Ti in place of one Mo atom 2.4 Å below the Si-terminated hexagonal MoSi2(10-11) surface | rev-vdW-DF2 | vertical position of Ti above the clean surface's outermost atoms: -2.32 Å | off-center displacement of Ti: 0.05 Å | closest titanium–silicon contact distance: 2.51 Å | partial charge on Ti from Bader analysis: 1.09 e | maximum atomic displacement d_max in the host: 0.06 Å
pristine Ru(0001) compared to a-HfO2 with a surface OH density of 6.7 per nm², initial uptake of tetrakis(dimethylamido)hafnium after the inhibitor bis(dimethylamino)dimethylsilane (100 Pa; a layer with a one-molecule gap in each cell wherever it stays), p_precursor = 10 Pa | transition-state theory on optB88-vdW//r2SCAN+rVV10 (no better than guessing on published processes) (remark: r2SCAN+rVV10 missed its lab check on sticking probabilities; first steps on ideal surfaces, not a film's selectivity; one patch of a glass that a learned potential made; this approach missed its lab check on selectivity; uptake on HfO2 may be too high; uptake on Ru(0001) is rough) | log10 of the uptake rate ratio of Ru(0001) to HfO2 at 150 °C: -4.5 | log10 of the uptake rate ratio of Ru(0001) to HfO2 at 250 °C: -5.7 | log10 of the uptake rate ratio of Ru(0001) to HfO2 at 350 °C: -6.4
gas-phase dissociation InF3(SMe2) → InF2(SMe2) + F | r2SCAN-D4//ωB97X-D3(BJ) (remark: not checked against measurements) | D_0: 4.62 eV
amorphous WO3 with 4.1 OH/nm² (model of the native oxide on W), butanal adsorbed, 1.46 nm² surface unit cell, gas-phase pressure of 10 Pa | transition-state theory on HSE06-D3(BJ)//r2SCAN+rVV10 (remark: not checked against measurements; one patch of a glass that a learned potential made) | log10 of the equilibrium fractional coverage by the intact molecule at 250 °C, ignoring reactions: -4.5
Ta(NH)I(ads) on nitrogen-terminated ε-TaN(10-11) | r2SCAN+rVV10//rev-vdW-DF2 (remark: the same calculation in rev-vdW-DF2 missed its lab check) | reaction energy to form it from solid tantalum and gaseous HI, NH3 and H2: -3.53 eV
the reaction SiH2F* → SiH2* + F* on Mo(321) | harmonic transition-state theory on r2SCAN+rVV10//rev-vdW-DF2 (remark: the same calculation in rev-vdW-DF2 missed its lab check on barriers) | base-10 logarithm of the forward reaction rate constant in s⁻¹ at 200 °C: 5.0 | base-10 logarithm of the forward reaction rate constant in s⁻¹ at 300 °C: 6.5 | base-10 logarithm of the forward reaction rate constant in s⁻¹ at 400 °C: 7.5 | log10 k_b (s⁻¹ per site, unit coverages) at 300 °C: 2.2
amorphous Ga-Zn-O with Ga:Zn = 1:5, Zn atom (neighbours O at 1.83, 1.90 and 2.03 Å; H at 1.68 Å; nearest metal Zn at 2.71 Å; 1.68 Å from the defect) at interstitial H (charge 0; as H on metal; nearest metals Zn at 1.7 Å, Zn at 1.8 Å, Zn at 3.0 Å, Zn at 3.1 Å and Zn at 3.3 Å) | LAK on r2SCAN geometries (remark: a learned potential made the glass; this form is never the stable one in HSE06) | s-channel spin population in the atom's projector augmented-wave sphere: -0.014 electrons | l = 1 projected spin population in the atom's PAW augmentation sphere: 0.010 electrons | d spin density integrated over the atom's PAW sphere: 0.096 electrons
CO2* → CO* + O* on the Si-terminated Mo5Si3(110) surface | r2SCAN+rVV10//rev-vdW-DF2 (remark: the same calculation in rev-vdW-DF2 missed its lab check) | activation barrier relative to the adsorbed reactant: 0.59 eV | transition-state energy referenced to the vapor-phase reactant: -0.12 eV
PH3 on the silicon-terminated PtSi(011) surface, Miller index referred to axes b < a < c | detailed balance with unit sticking on RPBE//rev-vdW-DF2 (remark: the same calculation in rev-vdW-DF2 missed its lab check on binding energies) | log10(k_d/s⁻¹) for desorption at 200 °C: 13.1 | log10(k_d/s⁻¹) for desorption at 300 °C: 13.4 | log10(k_d/s⁻¹) for desorption at 400 °C: 13.6
α-Al2O3 (space group R-3c), point defect Ir_i, net charge -1 e | DFT-r2SCAN | Al Bader charge (one atom, 2.9 Å from the defect center): 2.52 e | q_Bader(O) at 2.9 Å from the defect centre (mean of 2 atoms, lower-valued of 2 distinct sets there): -1.66 e | Bader charge on a single O atom at 2.9 Å from the defect centre, the higher of 2 distinct values there: -1.61 e | q_Bader(O) at 3.0 Å from the defect centre (mean of 2 atoms, lower-valued of 2 distinct sets there): -1.67 e | Bader charge on a single O atom at 3.0 Å from the defect centre, the higher of 2 distinct values there: -1.57 e | O Bader charge (one atom, 3.2 Å from the defect center): -1.67 e
monoclinic HfO2 (space group P21/c), N_i-H_i, charge -1, spin 1/2, about C1 symmetry, nucleus: O with 3 Hf at 2.03 to 2.06 Å, 4.36 Å from the atom with the most spin | r2SCAN on HSE06 geometries (remark: this charge is never the stable one) | quadrupolar coupling constant χ of oxygen-17: -1.02 MHz | site spin magnetisation (Voronoi-cell integration): 0.025 electrons
amorphous Al2O3 on amorphous InGa3Zn2O8, Ga atom (bonded to 5 O at 1.86 to 2.09 Å; 5.3 Å into the amorphous InGa3Zn2O8 from the interface) in a stack | r2SCAN ΔSCF on HSE06 geometries (remark: atoms' shifts narrowly missed their lab check; one small model of the interface) | ΔE_B(Ga 2p) referenced to the average line position inside the a-InGa3Zn2O8 layer: -0.20 eV
loss of OH from SnCl2(OH) to give SnCl2 in the gas phase | ωB97M-V//ωB97X-D3(BJ) (remark: not checked against measurements) | D_0: 1.84 eV
bare (0001) face of ruthenium, tricarbonyl(trimethylenemethane)ruthenium adsorbed on a full inhibitor layer of methanethiol (bound by MeSH → CH3S* + ½ H2; 6.3 per nm²), less one molecule per cell,, A = 1.57 nm² per cell | r2SCAN+rVV10 | shortest distance from the molecule's H to an inhibitor's S: 2.77 Å | h(Ru) of the precursor above the uppermost heavy atom of the unperturbed layer: 3.0 Å | net molecular charge in the adsorbed state (Bader partitioning): -0.02 e
beta-Ga2O3 (space group C2/m), point defect Al_Ga, most favourable atomic arrangement for each defect charge | DFT-HSE06 (remark: not checked against measurements) | lowest eigenvalue of the elastic dipole tensor in charge state 0 (positive for lattice expansion): -4.6 eV | P_2 (q = 0), elastic dipole tensor eigenvalue with P_1 ≤ P_2 ≤ P_3 (positive for expansion): -4.1 eV | largest principal value of the elastic dipole tensor in charge state 0 (positive for lattice expansion): -3.3 eV
elementary step AlBrI* → AlBr* + I* at the Al/Sc-terminated (111) surface of Al3Sc | harmonic transition-state theory on RPBE//rev-vdW-DF2 | base-10 logarithm of the forward reaction rate constant in s⁻¹ at 200 °C: 11.9 | base-10 logarithm of the forward reaction rate constant in s⁻¹ at 300 °C: 12.0 | base-10 logarithm of the forward reaction rate constant in s⁻¹ at 400 °C: 12.1 | log10 k_b (s⁻¹ per site, unit coverages) at 300 °C: 9.8